When the hafnium tin sulfide HfSnS4 (No. 74) is calculated with GGA-PBE, the m_e* is 0.18 m₀.
When BiNa6SbO8 (No. 3) (-4.5% (100) biaxial strain) is calculated with GGA-PBEsol, the m_e* is 0.43 m₀.
We ran GGA-PBEsol on HgCsAs3O6 (No. 146) (-1% (0001) biaxial strain) and found that its m_e* is 0.94 m₀.
We ran mBJ on WMg2GeO6 (No. 146) (remark: doubtful) and found that its m_e* is 6.12 m₀.
We ran optB88-vdW on the magnesium indium hafnium oxide MgIn2HfO6 (No. 164) (uniaxially strained by +0.75% along [11-20]) and found that its m_e* is 0.31 m₀.
When Na2Ba6BiSbO12 (R-3) is calculated with GGA-PBE, the m_e* is 0.73 m₀.
When lanthanum zirconate (La2Zr2O7) (No. 227) is calculated with GGA-PBEsol, the m_e* is 0.97 m₀.
When Sn2Pb2SSe3 (Pm) (at 2 GPa) is calculated with LDA (remark: doubtful), the m_e* is 0.17 m₀.